| formula | space group | system | theory | result |
|---|---|---|---|---|
| HfZr2N3 | P-3m1 | O substituting for N (next to 3 Hf and 3 Zr), 1 in 12 | PBEsol | lattice constant a 3.206 Å; cell length c 7.861 Å; average distance from the dopant site to its 6 nearest neighbors 2.330 Å; ΔV/V (per-atom volumes) 0.098 % |
| NbSe4 | P4/mcc, no. 124 | - | PBEsol | density of electronic states g(E) within roughly 0.4 eV on either side of the Fermi level 0.276 states/eV per atom |